ScRh on Si(110) by r²SCAN with HSE06 band edges (remark: this method failed its lab check) => n-type SBH 0.24 eV, p-type SBH 0.87 eV
ZrIr3(110)/rhombohedral BaTiO3(11-20) Schottky contact by r²SCAN+rVV10 with HSE06 band edges (remark: this method failed a lab check: a barrier's change between two metals on one substrate) => n-type SBH 0.20 eV, p-type SBH 3.46 eV
SrGa4(112)/MgB4(101) Schottky contact by r²SCAN+rVV10 with HSE06 band edges (remark: this method failed a lab check: a barrier's change between two metals on one substrate) => n-type SBH 1.04 eV, p-type SBH -0.37 eV
Sn(110)/LaYO3(001) Schottky contact by r²SCAN+rVV10 with HSE06 band edges (remark: this method failed a lab check: a barrier's change between two metals on one substrate) => n-type SBH 3.45 eV, p-type SBH 2.91 eV
Sc3RuC4 on 6H-SiC(0001) by r²SCAN with HSE06 band edges (remark: this method failed its lab check) => n-type SBH 1.10 eV, p-type SBH 1.81 eV
Tl on ZnO(0001) by r²SCAN with HSE06 band edges (remark: this method failed its lab check) => n-type SBH -0.49 eV, p-type SBH 2.99 eV
Al3Sc(111)/KCl(001) (rock salt structure) interface by r²SCAN+rVV10 with HSE06 band edges => n-type SBH 2.64 eV
ZrGe2 on AlP(110) by r²SCAN with HSE06 band edges (remark: this method failed a lab check: a barrier's change between two contacts on one III–V crystal; this method failed a lab check: a barrier's change between two nitrides or other such compounds on Si or Ge) => n-type SBH 0.70 eV, p-type SBH 1.56 eV
ErAu2 on AlP(001) by r²SCAN with HSE06 band edges (remark: this method failed its lab check; 4f levels left out) => n-type SBH 0.23 eV, p-type SBH 2.03 eV
CuAl2(211)/RbCaF3(110) Schottky contact by r²SCAN+rVV10 with HSE06 band edges (remark: this method failed a lab check: a barrier's change between two metals on one substrate) => n-type SBH 2.06 eV, p-type SBH 6.66 eV
Mo(100)/single-layer SnS contact by r²SCAN+rVV10 with HSE06 band edges (remark: the sheet didn't stay whole; this method failed a lab check: a barrier's change between two contacts, against spectra) => n-type SBH 0.962 eV, p-type SBH 1.176 eV
Cmcm Hf3AlN(021) on I-42d AgAlS2(101) by r²SCAN+rVV10 with HSE06 band edges (remark: this method failed a lab check: a barrier's change between two metals on one substrate) => n-type SBH 0.75 eV, p-type SBH 2.44 eV
TaN(10-10) [P-6m2]/CuBS2(110) Schottky contact by r²SCAN+rVV10 with HSE06 band edges (remark: this method failed a lab check: a barrier's change between two metals on one substrate) => n-type SBH 2.05 eV, p-type SBH 0.69 eV
Ga(001)/triclinic HfZrO4(001) [baddeleyite (001)] Schottky contact by r²SCAN+rVV10 with HSE06 band edges (remark: this method failed a lab check: a barrier's change between two metals on one substrate) => n-type SBH 0.98 eV, p-type SBH 4.39 eV
AuSn(10-11)/CaO2(001) Schottky contact by r²SCAN+rVV10 with HSE06 band edges (remark: this method failed a lab check: a barrier's change between two metals on one substrate) => n-type SBH 2.57 eV, p-type SBH 2.54 eV
Sn(100)/SrTa2O6(100) Schottky contact by r²SCAN+rVV10 with HSE06 band edges (remark: this method failed a lab check: a barrier's change between two metals on one substrate) => n-type SBH 0.09 eV, p-type SBH 4.71 eV
MgIr2 on AlP(001) by r²SCAN with HSE06 band edges (remark: this method failed its lab check) => n-type SBH 0.61 eV, p-type SBH 1.64 eV
monolayer HfSe2 on TiTe2 by r²SCAN+rVV10 with HSE06 band edges (remark: this method failed a lab check: a barrier's change between two contacts, against spectra) => n-type SBH 0.313 eV, p-type SBH 0.823 eV
Fd-3m YIr2(111) on Pa-3 RuTe2(111) by r²SCAN+rVV10 with HSE06 band edges (remark: this method failed a lab check: a barrier's change between two metals on one substrate) => n-type SBH -0.24 eV, p-type SBH 0.94 eV
amorphous Ga0.9Ta0.1O1.6 on monolayer MoSe2 by r²SCAN with hybrid band edges (remark: a learned potential made the glass; this method failed its lab check) => conduction band offset (Ga0.9Ta0.1O1.6 relative to MoSe2) 0.039 eV, valence band offset (MoSe2 relative to Ga0.9Ta0.1O1.6) 3.161 eV
Y_Ti substitutional defect at the Si(001)/C49-TiSi2(010) interface, sheet concentration of 1.69×10¹⁴ atoms/cm² by r2SCAN (remark: a lone dopant may differ; an idealized interface; this method failed its lab check) => n-type Schottky barrier height 0.36 eV, ΦBp 0.42 eV
Fm-3m TiN(100) on P-3m1 CaI2(0001) by r²SCAN+rVV10 with HSE06 band edges (remark: this method failed a lab check: a barrier's change between two metals on one substrate) => n-type SBH 0.40 eV, p-type SBH 3.87 eV
WN(10-10)/BaSb2O6(11-20) Schottky contact by r²SCAN+rVV10 with HSE06 band edges (remark: this method failed a lab check: a barrier's change between two metals on one substrate) => n-type SBH 1.46 eV, p-type SBH 3.41 eV
Pm-3m NbRh3(111) on R-3 MgPSe3(0001) by r²SCAN+rVV10 with HSE06 band edges (remark: this method failed a lab check: a barrier's change between two metals on one substrate) => n-type SBH 1.61 eV, p-type SBH 1.40 eV